Relaxed structures from a DFT study of randomly placed In atoms on Si sites in CoSi2 (Fm-3m); 12.1 per 100 lattice sites, or 18% of the Si sites

They can include metastable forms, forms that only their symmetry keeps from distorting, and reference structures, such as a clean host or a free molecule. Many lattices were held, and may come from another functional. Learned potentials proposed many of the starting structures, and made any amorphous part.

A periodic cell (69 Co, 25 In and 113 Si atoms), relaxed in PBEsol with the lattice free:
207
Lattice="5.4441 -8.2151 8.2029 -10.8977 -8.2319 -2.7448 8.2413 -8.2936 -11.0656" pbc="T T T"
Si -1.306 -15.127 -12.41
Co 5.51 -11.063 -11.319
Co -2.74 -13.826 -11.153
Co 0.15 -16.315 -11.017
Co 2.785 -13.633 -10.956
In 4.024 -9.568 -9.968
In -1.275 -12.188 -9.869
Si -4.068 -15.083 -9.716
Si 4.212 -15.129 -9.656
Si 1.438 -15 -9.688
Si 6.851 -9.527 -9.653
Si 1.344 -17.907 -9.603
In -1.372 -17.729 -9.644
Si -1.327 -14.981 -9.646
Si 4.152 -12.424 -9.593
Si 1.521 -12.325 -9.6
Co 2.756 -16.628 -8.482
Co -0.09 -19.364 -8.278
Co -5.373 -13.78 -8.256
Co 0.027 -13.636 -8.301
Co 8.128 -10.853 -8.326
Co 5.467 -8.163 -8.305
Co -2.746 -16.215 -8.211
Co 5.704 -13.872 -8.198
Co 2.803 -11.014 -8.165
Co -2.656 -11.004 -8.093
Si 6.986 -15.517 -7.196
Si 9.521 -12.373 -7.162
Si 3.907 -18.05 -7.06
In 1.457 -20.822 -6.991
Si 1.358 -17.916 -6.958
Si -1.205 -17.74 -6.95
Si 4.265 -12.329 -6.989
Si 6.814 -12.149 -7.005
In 1.442 -15.074 -6.889
Si -1.361 -15.003 -6.887
Si -6.728 -12.463 -6.937
Si -4.061 -12.35 -6.894
Si -1.283 -12.329 -6.856
Si 1.353 -12.248 -6.943
Si 4.15 -9.565 -6.894
Si 6.759 -9.509 -6.946
In 4.219 -15.27 -6.798
Si -4.066 -14.996 -6.811
Si -3.986 -9.605 -6.791
Si -1.389 -9.575 -6.818
Si 1.452 -9.604 -6.809
Si 1.41 -6.904 -6.787
Si 4.168 -6.904 -6.843
Co 5.774 -17.073 -6.086
Co 7.918 -13.839 -6.037
Co 2.961 -13.521 -5.575
Co 5.488 -10.965 -5.595
Co -5.39 -10.918 -5.592
Co -0.028 -10.871 -5.583
Co 2.69 -19.277 -5.549
Co 0.017 -16.491 -5.497
Co -2.663 -13.657 -5.526
Co 2.809 -8.254 -5.525
Co -2.704 -8.246 -5.432
Si 6.557 -15.361 -4.672
Si 9.518 -12.854 -4.729
Si 7.133 -17.968 -4.46
Si 4.016 -20.737 -4.383
Si 6.911 -12.555 -4.394
Si -6.794 -9.395 -4.408
In 9.263 -15.462 -4.261
In 12.153 -15.443 -4.307
Si -3.973 -12.225 -4.254
Si 1.316 -20.675 -4.166
Si 6.919 -20.579 -4.212
In -1.512 -17.98 -4.175
Si 1.385 -17.888 -4.223
In 4.221 -17.772 -4.199
Si -1.363 -15.042 -4.208
Si -4.086 -14.932 -4.209
Si -1.386 -12.274 -4.215
Si 4.294 -12.281 -4.21
In -7.095 -12.163 -4.203
Si -1.305 -9.572 -4.157
Si 1.424 -9.55 -4.167
Si 4.161 -9.543 -4.176
Si 1.392 -6.96 -4.192
Si 4.16 -6.909 -4.195
Si 1.422 -4.274 -4.191
In 1.409 -12.336 -4.123
Si -4.087 -9.592 -4.129
Si -4.097 -6.959 -4.136
Si -1.281 -6.937 -4.144
Si 1.265 -15.182 -4.019
Si 3.912 -14.842 -4.022
In 7.005 -9.75 -3.965
Si -9.395 -9.609 -4.033
Co 8.861 -11.487 -3.25
Co 5.721 -14.084 -3.001
Co -5.444 -13.473 -2.976
Co -2.764 -16.332 -2.864
Co 2.723 -5.676 -2.898
Co -2.632 -5.571 -2.879
Co 5.967 -18.927 -2.772
Co 7.464 -16.404 -2.79
Co 10.65 -13.765 -2.783
Co -2.651 -10.855 -2.825
Co 2.844 -10.774 -2.793
Co -5.621 -8.381 -2.824
Co 0.072 -8.288 -2.808
Co 0.016 -19.417 -2.75
Co 2.817 -16.268 -2.75
Co -0.067 -13.758 -2.748
Co -10.811 -8.297 -2.688
Co 5.463 -8.155 -2.728
Co 0.171 -2.93 -2.657
Co -7.743 -10.376 -2.606
Si -1.082 -12.063 -1.679
Si 1.18 -4.564 -1.661
In 7.015 -12.201 -1.581
Si 12.238 -15.1 -1.497
In 4.186 -12.464 -1.506
Si -1.297 -6.967 -1.499
Si 1.453 -7.036 -1.463
Si 4.126 -6.841 -1.492
Si -1.373 -4.27 -1.51
Si -4.035 -4.191 -1.461
Si 1.379 -20.701 -1.425
In 1.397 -17.84 -1.436
Si 1.362 -15.035 -1.363
Si 1.461 -9.569 -1.425
Si -1.284 -9.546 -1.424
Si 4.109 -9.523 -1.391
In -4.108 -6.914 -1.355
Si -1.36 -17.875 -1.345
Si 4.209 -17.712 -1.321
Si 4.138 -15.176 -1.272
Si 9.423 -15.071 -1.347
In -4.354 -15.042 -1.345
Si 1.422 -12.383 -1.34
Si -6.67 -12.085 -1.324
Si -4.027 -9.603 -1.345
Si -9.421 -9.402 -1.336
Si -6.853 -6.723 -1.316
Si 6.774 -15.057 -1.156
Si 9.652 -12.544 -1.246
In -3.841 -12.356 -1.159
Si 6.586 -9.33 -1.162
Si 6.797 -17.774 -1.096
In -1.534 -14.904 -1.128
Si -6.625 -9.358 -1.037
Co 0.034 -5.752 -0.183
Co 0.13 -10.91 -0.148
Co 5.462 -10.949 0.014
Co 2.849 -8.183 0.047
Co 2.696 -13.825 0.053
Co 8.225 -13.786 0.131
Co -2.556 -8.315 0.065
Co 0.034 -16.467 0.157
Co 5.448 -16.441 0.152
Co -5.42 -10.813 0.224
Co -3.175 -14.176 0.902
Si 3.9 -6.363 0.927
In 1.481 -3.902 1.047
In -1.414 -12.377 1.223
Si 3.948 -9.828 1.206
Si 1.478 -9.721 1.224
Si -1.313 -17.866 1.294
Si -4.721 -15.697 1.264
Si 1.35 -12.463 1.308
Si 4.21 -12.475 1.33
Si -6.84 -12.254 1.306
Si -1.205 -9.602 1.309
Si -1.238 -6.993 1.343
Si 1.386 -6.892 1.259
In -1.332 -4.155 1.251
Si 1.402 -15.129 1.419
Si 4.072 -15.106 1.423
Si 6.838 -12.415 1.387
Si 9.559 -12.39 1.408
Si -3.94 -9.525 1.397
Si -1.231 -15.229 1.554
Si -4.16 -12.178 1.593
In 6.679 -9.539 1.646
Co 4.44 -7.894 2.419
Co -2.904 -16.32 2.592
Co -5.216 -13.892 2.57
Co 2.745 -11.242 2.563
Co 2.815 -5.402 2.635
Co 5.493 -13.788 2.709
Co 0.311 -8.368 2.67
Co 0.025 -13.819 2.8
Co 8.262 -11.055 2.816
Co -2.729 -10.83 2.887
Si 1.264 -6.616 3.799
Si 1.418 -9.976 3.851
Si -0.984 -9.845 3.856
Si 1.446 -12.517 4.027
Si 4.156 -12.487 4.043
Si -1.407 -15.071 4.138
Si -4.017 -12.363 4.116
Si -1.336 -12.435 4.123
In 4.213 -9.72 4.116
Si -4.051 -15.071 4.194
Si 3.892 -6.598 4.159
Si 7.064 -9.914 4.385
Co 2.369 -8.213 4.86
Co 0.112 -11.16 5.358
Co -2.717 -13.68 5.496
Si 1.657 -9.825 6.377
Si 4.406 -9.886 7.014

A periodic cell (69 Co, 25 In and 113 Si atoms), relaxed in PBEsol with the lattice free:
207
Lattice="8.1681 8.2733 -5.5574 -10.8561 8.3187 -2.6588 -0.1285 8.2929 13.7305" pbc="T T T"
Si -1.274 15.283 -6.996
Si -3.997 15.362 -7.005
Co 0.108 11.398 -5.626
Co -2.64 14.032 -5.63
Si 6.818 9.56 -4.473
Si -3.742 15.59 -4.511
Si 4.1 12.371 -4.434
Si 4.071 7.124 -4.275
In -4.172 9.752 -4.286
In -1.339 9.82 -4.339
Si 4.141 9.817 -4.241
Si 1.503 9.952 -4.199
Si -1.332 12.627 -4.166
Si 1.425 12.591 -4.209
Si -1.24 15.218 -4.15
Si 1.391 15.166 -4.186
In -7.003 12.41 -4.146
In -4.199 12.723 -4.086
Co 2.499 5.593 -3.203
Co 5.548 8.515 -2.938
Co 2.856 11.308 -2.857
Co -2.611 16.654 -2.882
Co -5.535 8.213 -2.84
Co 0.203 8.655 -2.811
Co 0.068 13.86 -2.814
Co -8.362 10.844 -2.628
Co -2.608 11.138 -2.644
Co 7.817 10.278 -2.485
Co -6.189 13.74 -2.106
Si -4.223 6.827 -1.616
Si 3.988 9.75 -1.625
Si -1.367 4.092 -1.513
Si 1.187 4.051 -1.514
Si -6.849 9.49 -1.463
Si -4.035 9.547 -1.486
Si -1.102 9.988 -1.53
In -4.137 15.079 -1.532
Si -1.294 15.17 -1.454
Si -4.065 4.181 -1.414
Si -6.804 6.923 -1.396
In 4.289 6.949 -1.401
In 1.434 7.039 -1.381
Si 1.495 9.931 -1.442
Si -1.216 12.52 -1.433
Si 1.372 12.514 -1.43
Si 1.383 15.104 -1.38
Si -1.354 17.927 -1.368
In -1.536 7.181 -1.303
Si -9.592 9.581 -1.187
Si 6.509 12.016 -1.151
In -4.232 12.314 -1.224
Si -6.972 11.944 -1.108
Si 3.908 12.311 -1.066
Si 6.379 9.529 -1.039
In -4.139 17.802 -1.017
Co -2.71 2.736 -0.181
Co 0.049 5.404 -0.115
Co -7.999 13.774 -0.117
Co -5.365 5.659 -0.05
Co -8.076 8.231 0.023
Co 0.131 11.152 -0.042
Co -2.515 13.659 0.027
Co -0.028 16.394 0.017
Co 2.848 8.687 0.123
Co -5.505 10.619 0.086
Co 2.651 13.783 0.063
Co -2.783 19.616 0.062
Co 4.929 10.765 0.196
Co -3.668 8.11 0.28
Co -5.824 16.72 0.647
Si 1.558 4.32 1.04
In -1.479 9.55 1.199
In -9.686 12.38 1.233
Si -1.128 14.898 1.207
Si 1.426 7.008 1.331
Si -9.324 9.559 1.435
Si -6.74 12.256 1.425
Si 1.321 12.424 1.421
Si 1.369 15.159 1.351
Si 3.975 15.185 1.36
Si 1.337 17.999 1.414
Si -1.386 20.867 1.418
In -1.521 6.758 1.453
Si -6.844 9.528 1.466
Si 1.334 9.789 1.473
Si 6.326 12.188 1.51
Si -4.047 12.331 1.509
Si -1.309 12.357 1.462
Si 3.855 12.441 1.516
Si -6.798 14.9 1.541
In -3.922 15.223 1.476
In -1.538 17.791 1.488
In -1.194 3.928 1.57
Si 3.959 7.222 1.627
Si -4.22 6.492 1.72
Si -4.166 9.79 1.696
Si -4.27 18.183 1.707
Si 3.878 9.696 1.839
Co -5.321 8.118 2.709
Co 0.052 13.72 2.75
Co 2.703 16.548 2.656
Co -2.792 22.227 2.709
Co 0.18 8.303 2.813
Co -8.156 11.043 2.788
Co -5.481 13.585 2.836
Co 5.242 13.736 2.819
Co -0.12 19.507 2.777
Co -2.724 11.073 2.866
Co 2.566 11.146 2.911
Co -3.068 5.051 2.974
Co -3.219 16.84 3.312
Si 1.654 7.035 3.866
Si 1.525 15.006 3.88
Si 6.687 12.507 4.145
In -1.376 15.261 4.079
Si 4.067 15.271 4.054
Si 6.707 15.261 4.108
Si -1.438 20.896 4.066
Si -4.201 21.068 4.118
In -1.219 6.593 4.213
In -6.74 9.58 4.211
Si -1.373 9.607 4.183
Si -4.007 9.693 4.219
Si 1.352 9.661 4.208
Si -4.073 12.327 4.202
Si -1.329 12.321 4.182
Si 1.254 12.427 4.181
Si 3.955 12.515 4.171
Si -6.66 15.15 4.206
In 1.116 17.775 4.205
Si -6.744 17.955 4.227
Si -4.144 6.789 4.263
Si 3.921 10.009 4.338
Si -6.779 12.414 4.259
Si -4.143 14.897 4.262
Si -1.644 18.284 4.265
Si -4.245 18.445 4.304
Si -9.285 12.264 4.374
Co 2.962 8.272 5.386
Co 2.784 13.94 5.407
Co 5.343 16.644 5.375
Co 2.65 19.438 5.448
Co -0.05 22.195 5.392
Co -2.863 8.313 5.506
Co -0.057 10.908 5.522
Co -5.156 16.58 5.453
Co -2.911 19.84 5.514
Co -5.38 11.091 5.64
Co 5.3 11.288 5.587
Co -2.761 13.558 5.608
Co -8.012 13.777 5.652
Co -0.197 4.761 5.906
Co -0.647 16.884 5.88
In 1.371 6.756 6.683
Si 6.718 15.314 6.706
In 1.179 15.358 6.729
Si 3.992 18.016 6.677
Si -4.203 18.316 6.737
Si 1.334 20.875 6.731
Si -4.121 14.987 6.849
Si 4.004 15.416 6.779
Si -6.744 17.686 6.814
Si -1.626 18.541 6.793
Si -4.317 21.009 6.832
Si -1.399 21.018 6.822
Si -4.11 9.63 6.927
Si 1.436 9.587 6.883
Si -1.433 9.674 6.892
In 1.41 12.39 6.9
Si 4.075 12.638 6.865
Si -1.506 14.959 6.891
Si -9.541 15.19 6.908
Si -6.734 15.194 6.865
Si 1.234 18.215 6.917
In -1.422 6.806 6.953
Si -6.812 12.348 6.962
Si -1.387 12.334 6.979
Si -4.129 12.368 6.986
Co -2.857 16.683 7.637
Co -5.832 19.445 7.822
Co 5.306 14.106 8.134
Co -5.506 13.781 8.216
Co -8.153 16.511 8.172
Co 2.662 16.871 8.176
Co 0.012 8.391 8.304
Co -2.792 11.014 8.266
Co 2.917 10.914 8.388
Co 0.007 13.702 8.494
Si 3.939 12.746 9.364
Si -6.896 15.142 9.524
Si -4.287 15.157 9.536
Si 1.301 15.563 9.503
Si -1.452 9.633 9.554
Si 1.369 9.63 9.578
Si -4.164 9.715 9.605
Si 1.279 12.164 9.626
Si -1.474 12.336 9.632
Si -4.188 12.378 9.557
Si -6.883 12.523 9.637
Si -9.559 15.263 9.585
In -1.53 15.324 9.562
Si -7.043 17.91 9.599
Co -0.102 10.908 10.904
Co -2.947 13.715 10.898
Si 1.27 9.544 12.153
Si -1.466 9.68 12.254
Co -0.035 8.326 13.563

A periodic cell (69 Co, 25 In and 113 Si atoms), relaxed in PBEsol with the lattice free:
207
Lattice="10.8195 -2.7233 8.3143 2.6993 13.6623 0.023 -5.4313 2.7616 13.8975" pbc="T T T"
Co 1.908 8.521 0.193
Si 1.054 3.757 1.182
Si 1.29 6.436 1.172
Si 1.236 1.209 1.26
Si 4.045 12.356 1.438
Si 4.065 9.832 1.61
Si 1.582 9.962 1.821
Co -0.25 2.454 2.611
Co 0.698 8.05 2.589
Co 2.676 0.02 2.657
Co 2.649 5.87 2.919
Co 5.328 8.373 2.994
Co 2.891 11.142 3.096
Si 1.314 1.302 3.915
Si 6.773 12.346 3.918
In 1.337 4.038 4.017
Si 4.137 4.322 4.035
Si 3.884 1.386 4.121
Si 6.813 9.755 4.187
Si 4.097 6.991 4.281
Si 6.796 7.216 4.289
Si 1.615 9.593 4.315
Si 1.556 12.477 4.323
Si 4.191 12.487 4.334
Si 4.199 9.754 4.412
Si -1.251 1.472 4.475
Si 1.471 6.921 4.495
Co 5.551 5.627 5.372
Co 8.316 8.491 5.472
Co 0.167 10.903 5.468
Co 5.06 -0.205 5.606
Co 2.413 2.338 5.644
Co 5.598 11.273 5.593
Co 0.135 5.371 5.734
Co 2.849 8.297 5.735
Co 2.997 13.96 5.672
Si 6.706 -1.448 6.648
Si 9.679 3.933 6.722
In 4.044 4 6.769
Si 6.883 6.884 6.85
Si 9.662 7.347 6.815
In 9.137 1.188 6.861
In -1.425 6.92 6.93
Si 3.887 1.239 7.036
In 6.931 3.951 6.999
Si 4.103 6.779 6.953
Si 1.459 6.871 7.018
Si 1.416 9.581 7.007
Si 4.132 9.685 7.016
In 1.445 12.423 7.018
Si -1.282 1.503 7.111
Si 1.273 3.991 7.089
Si -1.333 4.089 7.098
In 6.889 9.672 7.058
Si 9.707 9.741 7.059
Si 4.201 12.36 7.091
Si 6.357 1.013 7.175
Si 1.338 1.353 7.337
Si 6.763 12.387 7.314
Co 8.676 5.696 7.792
Co 10.838 2.475 8.158
Co 7.766 -0.354 8.331
Co 5.336 8.075 8.263
Co 11.36 8.352 8.342
Co 2.665 5.437 8.358
Co 0.109 8.276 8.383
Co 2.852 10.933 8.418
Co 8.44 11.251 8.447
Co 5.324 2.506 8.476
Co -0.007 2.742 8.528
Co 2.689 -0.007 8.578
Co 0.013 13.856 8.57
Si 10.494 6.3 8.96
Si 9.374 -1.488 9.46
In 9.262 3.964 9.573
Si 1.302 6.756 9.63
Si 4.085 6.751 9.633
Si -1.382 9.537 9.551
Si 4.095 9.532 9.648
Si 1.406 9.645 9.623
Si 9.24 1.127 9.68
Si 3.976 4.054 9.708
In 7.207 6.659 9.73
Si -1.383 12.224 9.661
Si 1.355 12.314 9.749
Si 6.643 1.153 9.794
Si -1.402 4.062 9.794
Si 1.364 4.11 9.757
Si -1.376 6.87 9.765
Si 3.989 12.34 9.846
Si 4.036 1.292 9.907
Si -1.354 1.439 9.877
Si 1.348 1.398 9.853
In 9.615 9.341 9.872
In 6.836 9.553 9.865
Si 6.788 12.344 9.873
Si 6.481 3.79 9.959
Si 12.361 9.715 10.031
Si 9.506 12.285 10.123
Co 2.687 8.169 10.812
Co -0.065 10.769 10.891
Co -0.079 5.488 11.009
Co 7.924 2.472 11.128
Co 2.731 2.702 11.115
Co 5.363 5.425 11.104
Co 2.721 13.759 11.14
Co -2.751 2.761 11.154
Co -2.705 8.081 11.233
Co 5.285 11.004 11.168
Co 5.404 -0.06 11.305
Co 11.141 11.186 11.333
Co 8.017 8.459 11.827
In 9.71 6.763 12.044
Si 1.272 6.955 12.149
Si 3.945 6.824 12.217
Si -1.131 9.28 12.231
Si 3.878 9.538 12.187
Si 4.208 3.943 12.304
Si 1.39 9.493 12.263
In 9.526 4.033 12.416
Si -1.386 15.037 12.417
Si 4.011 1.332 12.516
Si 9.371 1.261 12.504
Si -1.406 1.447 12.514
Si 1.29 1.404 12.499
Si -4.164 3.974 12.501
Si -1.409 4.092 12.461
Si 6.729 4.128 12.52
Si -1.39 6.688 12.453
Si 9.792 9.739 12.538
In 1.275 12.261 12.476
Si 4.028 12.314 12.537
Si 6.596 12.35 12.459
Si 6.747 1.267 12.639
Si 6.435 6.928 12.584
In -1.518 12.094 12.628
In 1.464 4.275 12.667
Si 6.247 9.469 12.668
Si 9.51 12.305 12.683
Co 7.907 10.68 13.389
Co 0.241 8.17 13.726
Co 5.382 2.644 13.788
Co -2.857 5.298 13.816
Co 2.819 10.608 13.829
Co 5.291 13.746 13.833
Co -0.1 2.74 13.903
Co 7.928 5.947 13.923
Co 2.558 6.29 13.883
Co 4.758 8.232 13.906
Co 8.158 0.028 14.027
Co -0.173 13.896 13.953
In 3.74 4.289 15.031
In -1.421 9.888 15.027
Si 1.294 1.387 15.172
Si 4.027 1.375 15.235
Si -1.439 4.104 15.248
Si 9.64 6.936 15.243
In -1.582 6.966 15.202
Si 6.322 6.976 15.236
Si 6.51 9.485 15.17
In 9.384 9.768 15.232
In 6.926 12.241 15.159
In 1.369 12.272 15.226
Si 4.093 12.283 15.222
Si 1.299 15.126 15.245
Si 6.759 1.437 15.287
Si 1.301 9.556 15.348
Si 1.065 4.01 15.429
In 6.59 4.239 15.405
Si 1.218 6.997 15.531
Si 3.898 9.644 15.519
Si 9.671 12.549 15.549
Si 3.778 7.059 15.595
Co 7.973 8.125 16.434
Co 2.615 2.594 16.607
Co 2.753 13.764 16.603
Co 5.464 0.13 16.698
Co -0.122 5.504 16.718
Co 5.371 10.885 16.667
Co 8.089 2.658 16.831
Co 4.958 5.639 16.887
Co 2.481 8.467 16.943
Si 4.117 3.833 17.941
Si 6.757 9.619 17.942
Si 4.108 12.4 17.852
Si 1.293 1.318 17.995
Si 4.004 1.327 17.959
Si 1.304 6.835 18.037
Si 6.746 12.335 17.958
Si 6.763 1.347 18.104
In 6.711 6.854 18.148
Si 3.977 7.285 18.099
Si 4.03 9.774 18.107
Si 9.464 12.432 18.107
Si 6.718 3.993 18.183
In 1.245 4.048 18.261
Co 3.053 5.573 18.974
Co 8.115 10.978 19.206
Co 5.371 13.664 19.318
Co 5.37 2.551 19.416
Co 5.259 8.448 19.589
Si 6.829 12.35 20.521
Si 6.731 9.782 20.559
Si 6.744 3.934 20.735
Si 3.984 1.219 20.768
Si 6.759 6.789 20.908
Co 7.962 13.464 22.157
